Calculated properties

GaN [P63mc], wurtzite, [0001] tension at a fixed hydrostatic pressure of 8 GPa, other stress components relaxed, stress and strain relative to the hydrostatic state
functional: r2SCAN
bond distance r_Ga–N (bond with the largest elongation, ε_tensile = 0%): 1.931 Å
bond distance r_Ga–N (bond with the largest elongation, ε_tensile = 1%): 1.938 Å
bond distance r_Ga–N (bond with the largest elongation, ε_tensile = 2.5%): 1.953 Å
bond distance r_Ga–N (bond with the largest elongation, ε_tensile = 5%): 1.982 Å
bond distance r_Ga–N (bond with the largest elongation, ε_tensile = 7.5%): 2.017 Å
bond distance r_Ga–N (bond with the largest elongation, ε_tensile = 10%): 2.062 Å